First-principles data

Fe<sub>2</sub>Co<sub>5</sub> in No. 12 / r²SCAN / worst-axis ρ<sub>0λ</sub>: 8.69 ×10⁻¹⁶ Ω m² / current spin polarization: 67 %
La<sub>3</sub>MgRh in No. 12 / r²SCAN / worst-axis ρ<sub>0λ</sub>: 30.4 ×10⁻¹⁶ Ω m²